Calculated properties

DD-PBE0 on HSE06 geometries run on monoclinic hafnium dioxide, Ba substituting for Hf, charge -1, spin 1/2, about C1 symmetry, nucleus: Hf with 7 O at 2.00 to 2.75 Å, 2.75 Å from the atom with the most spin (remark: this charge is never the stable one) finished: atomic spin population (Voronoi partitioning) = -0.010 electrons
PBEsol on HSE06 geometries run on 4H-silicon carbide (P6_3mc), B–F complex (B(Si)–F(C)), 4H polytype, charge +1, spin 1/2, on the hexagonal site of Si and the quasi-cubic site of C, about C1 symmetry, nucleus: F with 2 Si at 1.83 to 1.85 Å, part of the defect, 2.57 Å from the atom with the most spin (remark: this charge is never the stable one) finished: atomic spin population (Voronoi partitioning) = 0.098 electrons
HSE06 run on silicon, W substitutional, charge -1, spin 1/2, about D2d symmetry, nucleus: W with 4 Si at 2.41 Å, part of the defect and with the most spin finished: atomic spin population (Voronoi partitioning) = 0.893 electrons, site-projected net spin of s character (PAW sphere) = 0.069 electrons, spin-up minus spin-down p occupation in the atom's PAW sphere = -0.001 electrons, d-projected spin magnetization within the atom's PAW sphere = 0.695 electrons
HSE06 run on monoclinic ZrO2 (P21/c), Cl on O's site next to Sc on Zr's site, charge -1, spin 1/2, on the O site with 3 Zr at a mean 2.09 Å, about C1 symmetry, nucleus: Sc with 6 O at 2.03 to 2.61 Å and 1 Cl at 2.40 Å, part of the defect, 4.63 Å from the atom with the most spin finished: atomic spin population (Voronoi partitioning) = 0.001 electrons, d-projected spin magnetization within the atom's PAW sphere = 0.001 electrons
PBEsol on HSE06 geometries run on HZO (Pc), La–W complex (La(Zr)–W(Hf)), polar orthorhombic phase, Hf and Zr in alternate (001) planes, charge 0, spin 1/2, about C1 symmetry, nucleus: Zr with 7 O at 2.03 to 2.26 Å, 3.46 Å from the atom with the most spin finished: atomic spin population (Voronoi partitioning) = 0.007 electrons